First-principles data

Br4 Cs1 Hf1 I2 Rb1 (Cm, no. 8); HSE06 (remark: doubtful: it includes the strain energy of another functional's geometry); mixing enthalpy with respect to C2/m Rb2HfBr4I2 and C2/m Cs2HfBr4I2: 2.747 meV per atom
Ga2 Sc1 (Cmcm, no. 63); PBEsol (remark: without LO-TO splitting); ω_max(Γ): 273 cm-1
Ag2 Be1 Ge1 S4 (I-4, no. 82); LDA; electron effective mass m*: 0.18 m_e
brannerite-type MnV2O6; r2SCAN; E_f: -2.47 eV per atom; vs experimental value: formation enthalpy = -477.9 kcal/mol (298 K, calorimetry)
ordered In0.4Al0.6As0.8Sb0.2 (Cm, no. 8); SOGGA; cell volume per atom: 25.8 Å^3/atom
Ge2 Pd3 Ru3 Si1 (Amm2, no. 38); PBEsol (remark: without LO-TO splitting); ω_max(Γ): 424 cm-1
Al1 Ru1 Y2 (P4/mmm, no. 123); MACE-MPA-0 (machine-learned potential); incompressibility: 84 GPa
Bi1 In1 O6 Sr2 (C2/m, no. 12); PBEsol; incompressibility: 128 GPa